Calculated properties

Crystal; Symmetry; Case; Method; Remark; Result
AlN(0001), with NH2 on three in four of the top Al atoms and NH3 on the rest, carrying the product of Mo(CO)6 → Mo(CO)5* + CO; -; reaction Mo(CO)5* + H2 → Mo(CO)4(H2)* + CO, in-plane cell area 1.00 nm²; HSE06-D3(BJ)//r²SCAN+rVV10; "not checked against measurements; the polar slab has an unscreened field"; "reaction energy before product desorption, relative to the separated reactants 0.84 eV; overall energy change of reaction from isolated reactants to isolated products 1.03 eV; product desorption energy 0.19 eV"
combined attack of HF(aq) and H3O⁺(aq) that cleaves the Si–N bond in silicon nitride modeled as the cluster SiF3-NHSiH3; -; 3 additional explicit water molecules, 1 M preassociated etchant, associative pathway; DLPNO-CCSD(T)/CBS//B3LYP-D4 plus ωB97M-V/SMD solvation; "this method missed its lab check; in ωB97M-V/SMD it lies below a neighboring minimum, so is no barrier from that side"; relative free energy of the second transition structure (H transfer) at 25 °C, with the sum of the isolated reactants set to zero 24.2 kJ mol⁻¹
wurtzite Al0.75Sc0.25N with oxygen substituted on 6.25% of anion sites and a compensating cation-vacancy concentration of 2.08% of cation sites; -; (0001) thin film under -1% biaxial strain, one quasirandom Al35Sc12N45O3 supercell; r²SCAN+rVV10; -; "mean Z* of O normal to the c axis -2.03 e; average Born effective charge of O, ∥ c -2.82 e"
wet-etch step in which aqueous H3O⁺ breaks the Si-Br bond of Si(SiH3)3-Br (a model cluster for silicon previously etched with a halogen) by acid hydrolysis; -; 3 additional explicit H₂O, etchant at 1 mol L⁻¹, associative reaction path; DLPNO-CCSD(T)/CBS//B3LYP-D4 plus ωB97M-V/SMD solvation; "this method missed its lab check; probably too high, as the hydronium must stay beside the bond"; "ΔG_IM relative to the sum of the isolated reactants (adduct intermediate, T = 25 °C) 70.0 kJ mol⁻¹; free energy of the product complex with respect to the isolated reactants at 25 °C 71.9 kJ mol⁻¹"
gaseous SiMe3(OEt)⁺; -; doublet, cation of: ethoxytrimethylsilane; ωB97X-D3(BJ); -; widest angle at silicon between Si–C and Si–O bonds 118 °
atomic Cl adsorbed on bare tetragonal SrTiO3(001), TiO2-ended; -; coverage of 0.83 nm⁻²; rev-vdW-DF2//r²SCAN+rVV10; "not checked against measurements; a self-trapped state could be lower; the gap nearly closes, so it's sensitive to the cell and method; the real surface's reconstruction is left out"; "adsorption energy, negative when adsorption is favourable -2.02 eV; adsorption energy E_ads, with ½ E(Cl2) as the adsorbate reference -0.61 eV"
InMe3 adsorbed on bare C54-TiSi2(001); -; coverage 0.64 per nm², intact; r²SCAN+rVV10; "the thin slab distorts; the surface is metastable, as it has a lower form; at best metastable, as a reacted form is lower in r2SCAN+rVV10"; "adsorbate net charge from Bader analysis -0.35 e; Δφ upon adsorption 0.10 eV"
aqueous reaction with reactants HF and GeHF(GeH3)2 and products GeHF2(GeH3) and GeH4; -; purely implicit solvation in pure water, undissociated molecules at 1 M; LC-ωPBE-D3(BJ)/SMD//B3LYP-D4; "checked against only a few measurements; the continuum hydrates HF too weakly"; ΔG of reaction (25 °C) -37.6 kJ mol⁻¹
reaction AlH2(N(CH3)2)* → AlH(N(CH3)2)* + H* on Al-terminated γ-TiAl(110); -; -; harmonic transition-state theory on optB88-vdW//rev-vdW-DF2; "the same calculation in rev-vdW-DF2 missed its lab check on barriers; the saddle is mainly another motion than the bond's breaking"; "log10 k_f(200 °C) in s⁻¹ 11.2; log10 k_f(300 °C) in s⁻¹ 11.5; log10 k_f(400 °C) in s⁻¹ 11.7; log10 of the backward rate constant in site⁻¹ s⁻¹ at 300 °C and unit coverages 7.5; log10 of the reaction probability per incident gas molecule at 300 °C 0.0"
gas-phase reaction Sn(acac)2 → Sn(acac) + acac; -; acac: acetylacetonato; a collision-limit estimate on PBE0-D3(BJ); not checked against measurements; "upper-bound log10 k(p→∞) at 200 °C, with k in s⁻¹ -16.3; upper-bound log10 k(p→∞) at 300 °C, with k in s⁻¹ -9.8; upper-bound log10 k(p→∞) at 400 °C, with k in s⁻¹ -5.3"
ZnInGaO4; R3m; In-site Pt; DFT (r2SCAN); -; Q_Bader(Pt), q = +1 1.61 e
tetragonal Hf0.5Zr0.5O2:Sn (P42/nmc, Sn at 18.8% of cations); -; fully relaxed, single Hf13Zr13Sn6O64 SQS; r²SCAN+rVV10; -; "mean net Bader charge of Sn 2.59 e; mean net Bader charge of Hf 2.74 e; mean net Bader charge of Zr 2.70 e; mean net Bader charge of O -1.35 e"
lone Si ad-atom on Al(111); -; -; r²SCAN+rVV10; -; "nearest-neighbor Al distance at the saddle point of the minimum-barrier hop 2.41 Å; height above the topmost atom of the clean surface at the saddle point of the lowest-barrier hop 1.65 Å; adatom spin moment magnitude (Hirshfeld) at the lowest-barrier hopping saddle point 0.00 Bohr magnetons"
alpha-Ge; -; Re on a lattice site; DD-RSH-CAM; "an unsure finite-size correction; spin-orbit coupling matters here, and is left out; less sure for a partly filled d or f shell; this method missed its lab check"; "ε(0/−) − E_v 0.06 eV; E_c − ε(0/−) 0.65 eV"
gaseous Sc(SH)⁻; -; doublet, anion of: (sulfanyl)scandium; ωB97X-D3(BJ); -; zero-point energy E_ZP 0.211 eV
aqueous [Zr(C2H4NO2)(OH)3(H2O)]; -; "distorted octahedral, singlet, ligand bound by 1 amine N and 1 carboxyl O; ligand, in any protonation state: glycinate"; B3LYP-D4/C-PCM with no outer waters; -; maximum harmonic frequency ω_max 3846 cm^-1